Simulation summary

Formula & System & Method & Remark & E(adsorbed products) − E(separated reactants), with the surface annealed [eV] \\
\hline
bare ruthenium(0001) & reaction nPrCOOH → C4H7O2* + H* (by O-H scission; nPrCOOH = butanoic acid), surface cell area 1.01 nm² & optB88-vdW//r2SCAN+rVV10 & not checked against measurements & -2.08 \\